Simulation summary

Compound, Space group, Case, Method, Remark, Result
β-trisilicon tetranitride, "P6₃/m, #176", "As_N defect, 6h position of the nitrogen sublattice, defect charge +2, arsenic shifted off the lattice site as in a vacancy-interstitial complex, scattering by free carriers ignored, mean over crystal directions", PBEsol (partly with r2SCAN force constants) + T-matrix and Boltzmann transport, the same calculation in r2SCAN missed its lab check on dopants that give free carriers; the defect's scattering is probably a little low; this method makes the pure crystal's conductivity far too high, lattice thermal conductivity at 300 K (1e17 defects/cm³) 162 W/(m K); lattice thermal conductivity at 300 K (1e18 defects/cm³) 153 W/(m K); lattice thermal conductivity at 300 K (1e19 defects/cm³) 112 W/(m K); lattice thermal conductivity at 300 K (1e20 defects/cm³) 47.7 W/(m K)
the gas-phase dissociation RhH(PF3)3⁺ → RhH(PF3)2⁺ + PF3, -, -, ωB97M-V//ωB97X-D3(BJ), not checked against measurements, dissociation energy at 0 K 1.26 eV